{"compound": "hydroxylated wurtzite ZnO(0001), with 5.6 bridging OH per nm²", "system": "tetrakis(ethylmethylamido)hafnium adsorbed, 1.08 nm² cell", "method": "transition-state theory on r²SCAN+rVV10", "remark": "not checked against measurements; includes a rearrangement of the surface; the polar slab has an unscreened field", "Arrhenius activation energy of molecular desorption (250 °C) [eV]": 3.22, "log10 of the prefactor of molecular desorption in s⁻¹ (250 °C)": 24.9, "log10 of the rate constant of molecular desorption in s⁻¹ (150 °C)": -13.5, "log10 of the rate constant of molecular desorption in s⁻¹ (250 °C)": -6.2, "log10 of the rate constant of molecular desorption in s⁻¹ (350 °C)": -1.2, "log10 of the rate constant of molecular desorption in s⁻¹ (450 °C)": 2.4}
{"compound": "bare Cu(100) surface", "system": "reaction Hf(NMe2)4 → Hf(NMe2)3* + NMe2* (Hf(NMe2)4 = tetrakis(dimethylamido)hafnium) at a full inhibitor layer of aniline (bound by aniline → C6H6N* + ½ H2; 3.9 per nm²), less one molecule per cell,, at a gas pressure of 10 Pa, in a 1.01 nm² simulation cell", "method": "transition-state theory on r²SCAN+rVV10", "remark": "not checked against measurements; with estimated vibrations", "log10 of the prefactor of the reaction from the adsorbed state in s⁻¹ (250 °C)": 9.9, "log10 of the rate constant of the reaction from the adsorbed state in s⁻¹ (250 °C)": -5.1}
{"compound": "bare Mo(110) surface", "system": "reaction MoCl5 → MoCl4* + Cl* at a full inhibitor layer of benzenethiol (bound by PhSH → C6H5S* + ½ H2; 2.0 per nm²), less one molecule per cell,, simulation cell cross-section 1.54 nm²", "method": "r²SCAN+rVV10", "reacting Mo-Cl distance at the transition state (shorter of two) [Å]": 2.93, "reacting Mo-Cl distance at the transition state (longer of two) [Å]": 3.01, "reacting Mo-Mo distance at the transition state [Å]": 3.75}
{"compound": "bare W(110)", "system": "reaction WF6 → WF5* + F* at a full inhibitor layer of acetylacetone (enol) (bound by Hacac → C5H7O2* + ½ H2; 2.7 per nm²), less one molecule per cell,, 1.48 nm² cell, gas at 10 Pa", "method": "transition-state theory on r²SCAN+rVV10", "remark": "not checked against measurements; an unconfirmed saddle; with estimated vibrations", "log10 of the net rate per site in s⁻¹, ignoring competing reactions (250 °C)": 4.1, "log10 of the net rate per site in s⁻¹, ignoring competing reactions (400 °C)": 4.1, "log10 of the net rate per site in s⁻¹, ignoring competing reactions (550 °C)": 4.0}
{"compound": "(0001) surface of wurtzite CoO bearing 5.7 bridging OH groups per square nanometre, representing cobalt native oxide", "system": "reaction Ru(tmm)(CO)3 → Ru(tmm)(CO)2* + CO (Ru(tmm)(CO)3 = tricarbonyl(trimethylenemethane)ruthenium) at a full inhibitor layer of butanethiol (bound by BuSH + OH* → C4H9S* + H2O; 5.7 per nm²), simulation cell cross-section 1.40 nm²", "method": "HSE06-D3(BJ)//r²SCAN+rVV10", "remark": "not checked against measurements; a structure isn't fully relaxed; from a constrained structure, not a true saddle", "transition-state energy (relative to the separated reactants) [eV]": 8.60, "activation barrier (from the adsorbed state) [eV]": 8.94, "shift of the transition-state energy by the inhibitor (inhibited less uninhibited surface, each at its best site) [eV]": 7.41}
{"compound": "bare Pt(111) surface", "system": "reaction C4H9S* → C4H9* + S* at a full inhibitor layer of butanethiol (bound by BuSH → C4H9S* + ½ H2; 5.4 per nm²), simulation cell cross-section 1.67 nm²", "method": "rev-vdW-DF2//r²SCAN+rVV10", "remark": "r2SCAN+rVV10 missed its lab check on layers' densities and losses; the products may lie far above their lowest places; the reference surface relaxed to a lower form", "reaction energy (to the adsorbed products) [eV]": 0.11}
{"compound": "bare Ru(10-10) surface", "system": "reaction Hf(NMe2)4 → C8H23HfN4* + H* (by C-H scission; Hf(NMe2)4 = tetrakis(dimethylamido)hafnium) at a full inhibitor layer of aniline (bound by aniline → C6H6N* + ½ H2; 3.3 per nm²), simulation cell cross-section 0.92 nm²", "method": "r²SCAN+rVV10", "remark": "an unconfirmed saddle; r2SCAN+rVV10's magnetism here may be an artefact; the inhibitors move aside, over an unknown barrier", "Bader charge of the reacting C atom at the transition state [e]": 0.63, "Bader charge of the reacting H atom at the transition state [e]": -0.18}
{"compound": "amorphous MoO3 with 4.1 × 10¹⁴ OH/cm² (model of Mo native oxide)", "system": "reaction C6H6N* + H2 → aniline + H* at a full inhibitor layer of aniline (bound by aniline + OH* → C6H6N* + H2O; 2.7 per nm²), simulation cell cross-section 1.46 nm²", "method": "rev-vdW-DF2//r²SCAN+rVV10", "remark": "r2SCAN+rVV10 missed its lab check on layers' densities and losses; a lower path may exist; a structure isn't fully relaxed; one patch of a glass that a learned potential made", "activation barrier (from the adsorbed state) [eV]": 1.85, "transition-state energy (relative to the separated reactants) [eV]": 1.78}